Simulation summary

Si(100)-(2×1) with two Cl atoms per dimer, one at each end, C atom (in C2H6N; bonded to 3 H and N; one of 4 alike) of reacted Sn(NMe2)4 (split into C4H12Cl2N2Sn (with Cl2 from the slab, with no bond to the surface) and 2 × C2H6N (on Si)), at a coverage of 0.85/nm²
functional: r2SCAN+rVV10
remark: other products may be lower
d(C–H): 1.09 Å
d(C–N): 1.46 Å
height above the topmost non-hydrogen atom of the adsorbate-free surface: 1.0 Å

low-cristobalite SiO2 (101) facet terminated by single silanols at 4.9/nm², C atom (in C5H14InO; bonded to 3 H and In; one of 2 alike) of reacted InMe2(OiPr) (turned into C5H14InO (with H from the slab, on O)), at a coverage of 0.61/nm²
functional: r2SCAN+rVV10
remark: other products may be lower
d(C–H): 1.09 Å
d(C–In): 2.15 Å
height above the topmost non-hydrogen atom of the adsorbate-free surface: 2.2 Å

gaseous methyltrioxorhenium (ReO3Me), C atom (bonded to 3 H and Re), molecule in vacuo
functional: r2SCAN+rVV10
d(C–H): 1.09 Å
d(C–Re): 2.07 Å

Mo(110)-(2×1) with 0.5 ML of O in threefold hollow sites, C atom (in C5HF6O2; bonded to H and 2 C) of reacted hexafluoroacetylacetone (enol) (split into C5HF6O2 (on Mo) and H (on O)), at a coverage of 0.89/nm²
functional: r2SCAN+rVV10
remark: other products may be lower
d(C–H): 1.08 Å
r(C-C): 1.38 Å
height above the topmost non-hydrogen atom of the adsorbate-free surface: 2.4 Å

bare RuAl(110), C atom (in C2H5Ga; bonded to 2 H, C and Ga) of reacted GaEt3 (split into C2H5Ga (on Al and Ru) and 2 × C2H5 (on Ru)), coverage 1.00 per nm²
functional: r2SCAN+rVV10
remark: other products may be lower
d(C–H): 1.09 Å
r(C-C): 1.53 Å
d(C–Ga): 1.98 Å
height above the topmost non-hydrogen atom of the adsorbate-free surface: 3.8 Å

bare monoclinic ZrO2(-111), C atom (bonded to H, 2 C and Ru; one of 7 alike) of intact adsorbed Ru(EtCp)2, coverage 0.75 per nm²
functional: r2SCAN+rVV10
d(C–H): 1.08 Å
r(C-C): 1.43 Å
d(C–Ru): 2.18 Å
height above the topmost non-hydrogen atom of the adsorbate-free surface: 5.7 Å

adsorbate-free Ir(111), C atom (bonded to 3 H and C; one of 4 alike) of intact adsorbed Si(OEt)4, at a coverage of 0.98/nm²
functional: r2SCAN+rVV10
d(C–H): 1.09 Å
r(C-C): 1.51 Å
height above the topmost non-hydrogen atom of the adsorbate-free surface: 3.5 Å

H-covered Ru(0001) (θ = 1 ML, fcc sites), C atom (in C6H16N, which has no bond to the surface; bonded to 2 H, N and C; one of 3 alike) of reacted NEt3 (turned into C6H16N (with H from the slab, with no bond to the surface)), at a coverage of 0.99/nm²
functional: r2SCAN+rVV10
remark: other products may be lower
d(C–H): 1.09 Å
d(C–N): 1.51 Å
r(C-C): 1.51 Å
height above the topmost non-hydrogen atom of the adsorbate-free surface: 4.0 Å

HfO2(-111) (monoclinic, hydroxylated, 2.3 terminal OH nm⁻² + 2.3 bridging OH nm⁻²), C atom (bonded to 2 H, C and Ru, and to Hf of the surface) of intact adsorbed (2,4-dimethylpentadienyl)(ethylcyclopentadienyl)ruthenium, at a coverage of 0.76/nm²
functional: r2SCAN+rVV10
d(C–H): 1.08 Å
r(C-C): 1.43 Å
d(C–Ru): 2.15 Å
bond length between adsorbate C and surface Hf: 2.84 Å
height above the topmost non-hydrogen atom of the adsorbate-free surface: 1.0 Å

a-Si3N4 with 4.3 NH2/nm² and 4.3 NH/nm², C atom (bonded to H and 2 C; one of 4 alike) of intact adsorbed MgCp2, at a coverage of 0.86/nm²
functional: r2SCAN+rVV10
remark: one small patch, and a learned potential made the glass; the surface is metastable, as it has a lower form; partly dissociated, with a bond stretched by over 18%
d(C–H): 1.08 Å
C-C bond length (min): 1.40 Å
longest C-C bond distance: 1.42 Å
height above the topmost non-hydrogen atom of the adsorbate-free surface: 1.2 Å

adsorbate-free Rh(111), C atom (bonded to H and C, and to 2 Rh of the surface; one of 2 alike) of intact adsorbed C2H2, at a coverage of 1.01/nm²
functional: r2SCAN+rVV10
d(C–H): 1.09 Å
r(C-C): 1.39 Å
shortest C–Rh bond length to the surface: 1.99 Å
longest C–Rh bond length to the surface: 2.14 Å
height above the topmost non-hydrogen atom of the adsorbate-free surface: 1.7 Å

adsorbate-free Co(0001), C atom (in C4H4S; bonded to H and C, and to 3 Co of the surface) of reacted thiophene (rearranged), at a coverage of 1.19/nm²
functional: r2SCAN+rVV10
remark: other products may be lower
d(C–H): 1.13 Å
r(C-C): 1.41 Å
shortest C–Co bond length to the surface: 1.96 Å
longest C–Co bond length to the surface: 2.06 Å
height above the topmost non-hydrogen atom of the adsorbate-free surface: 1.5 Å

pristine am-InGaZnO4 surface, C atom (in C5H5; bonded to H and 2 C, and to In of the surface) of reacted MgCp2 (split into C5H5Mg (on O and Zn) and C5H5 (on In)), at a coverage of 0.86/nm²
functional: r2SCAN+rVV10
remark: one small patch, and a learned potential made the glass; other products may be lower
d(C–H): 1.08 Å
C-C bond length (min): 1.46 Å
longest C-C bond distance: 1.47 Å
bond length between adsorbate C and surface In: 2.21 Å
height above the topmost non-hydrogen atom of the adsorbate-free surface: 1.1 Å

hydroxylated α-Al2O3(0001) termination with 15.3 μ-OH/nm², C atom (in C6H16HfN2; bonded to 2 H, N and C; C-N 1.45 Å, C-C 1.52 Å) of the adsorbed product of the step O-H* + O-Hf(NEtMe)3* → (O)2Hf(NEtMe)2* + HNEtMe (earlier: Hf(NEtMe)4 binds at O-H and loses NEtMe as HNEtMe), at a coverage of 0.73/nm²
functional: r2SCAN+rVV10
remark: the product may have lower forms
d(C–H): 1.10 Å
height above the topmost non-hydrogen atom of the adsorbate-free surface: 3.5 Å

fully oxygen-covered TiN(111), with the O adatoms extending the N sublattice and a third of them carrying H, C atom (bonded to 3 H and N; one of 2 alike) of intact adsorbed HNMe2, at a coverage of 1.08/nm²
functional: r2SCAN+rVV10
remark: an idealized termination; at best metastable, as a reacted form is lower
d(C–H): 1.09 Å
d(C–N): 1.47 Å
height above the topmost non-hydrogen atom of the adsorbate-free surface: 2.8 Å

gaseous trimethylindium (InMe3), C atom (bonded to 3 H and In; one of 3 alike), molecule in vacuo
functional: r2SCAN+rVV10
d(C–H): 1.09 Å
d(C–In): 2.17 Å

gaseous ethylbenzene (PhEt), C atom (bonded to 3 H and C), molecule in vacuo
functional: r2SCAN+rVV10
d(C–H): 1.09 Å
r(C-C): 1.53 Å